{"formula": "Ag₅Pd₅Sn₂", "sg": "Pmmm", "case": "Pmmm atomic arrangement with 33% mixed pairs", "xc": "WC", "remark": "doubtful: it includes the strain energy of another functional's geometry", "energy relative to the Pmmm order with 67% unlike pairs [meV/atom]": 8.941}